Computed values

TiNbMoN3 [R3] by r2SCAN → cell volume per atom 10.1 Å³/atom
HgPd8K3 [No. 166] by r2SCAN → cell volume per atom 20.0 Å³/atom
CrSiTeO8 [No. 2] by r2SCAN+rVV10 → cell volume per atom 13.7 Å³/atom
Be2IrTi [No. 225] by r2SCAN → cell volume per atom 11.3 Å³/atom
GaAuZr2 [No. 38] by r2SCAN → cell volume per atom 19.8 Å³/atom
SnPbSrNa2TeSe3 [No. 160] by r2SCAN+rVV10 → cell volume per atom 28.9 Å³/atom
Hf18Si19 [Pmma] by r2SCAN → cell volume per atom 17.0 Å³/atom
Ru3Ni17Y4 [No. 189] by r2SCAN → cell volume per atom 13.7 Å³/atom
Na2ZnSiSe3S [P-4m2] by r2SCAN+rVV10 → cell volume per atom 21.5 Å³/atom
Be3B7N7Te3 [No. 147] by r2SCAN → cell volume per atom 13.8 Å³/atom
Mg6K5CsF18 [No. 123] by r2SCAN+rVV10 → cell volume per atom 12.8 Å³/atom
W5Ge2 [I4/mmm] by r2SCAN → cell volume per atom 15.5 Å³/atom